Compound; Symmetry; Theory; one-dimensional root-mean-square displacement of strontium at 298 K (HSE06) [Å]; HSE06 Sr-projected mean phonon frequency [1/cm]
Sr6YRh(BO3)6; R-3; harmonic phonons in HSE06 (as a correction to r²SCAN's); 0.087; 133